At the r2SCAN level, Hf3Ni3As4 in I-43d (at 600 kelvin) shows an ω at 50% κph accumulation (100 nm grains) of 47 cm⁻¹ and an ω at 90% κph accumulation (100 nm grains) of 158 cm⁻¹.
According to r2SCAN, Ba2Pd(AsO4)2 in C2/m (at 300 kelvin) has an ω at 50% κph accumulation (100 nm grains) of 50 cm⁻¹ and an ω at 90% κph accumulation (100 nm grains) of 263 cm⁻¹.
According to r2SCAN, YAg3P2S8 in C2/c (at 300 kelvin) has an ω at 50% κph accumulation (100 nm grains) of 26 cm⁻¹ and an ω at 90% κph accumulation (100 nm grains) of 97 cm⁻¹.
According to r2SCAN+U, La2CoAlO6 in R-3 (at 600 kelvin) has an ω at 50% κph accumulation (100 nm grains) of 186 cm⁻¹ and an ω at 90% κph accumulation (100 nm grains) of 411 cm⁻¹.